Simulation summary

harmonic transition-state theory on rev-vdW-DF2 gives the cleavage of adsorbed SiICH3 into adsorbed SiCH3 and one I adatom on the Si-terminated (021) face of TiSi2 in the C49 structure (lattice constants ordered a < c < b) (remark: this method missed its lab check on barriers; only an estimate, as no saddle converged) a log10 of the forward rate constant in s⁻¹ at 200 °C of 11.4, a log10 of the forward rate constant in s⁻¹ at 300 °C of 11.6, a log10 of the forward rate constant in s⁻¹ at 400 °C of 11.8 and a log10 of the backward rate constant in site⁻¹ s⁻¹ at 300 °C and unit coverages of 4.6.

PBEsol on HSE06 geometries predicts that a complex of N-site S and a vacancy on the N sublattice in wurtzite aluminum nitride (charge +1, spin 1/2, about C1 symmetry, nucleus: N with 4 Al at 1.87 to 1.89 Å, 4.52 Å from the atom with the most spin) has an isotropic part of the nitrogen-14 hyperfine tensor of 18.1 MHz, a nitrogen-14 anisotropic hyperfine parameter (A∥ − a)/2 of 2.24 MHz, a ¹⁴N quadrupole coupling constant e²qQ/h of 0.08 MHz and a Voronoi atomic spin population ρ of 0.050 electrons.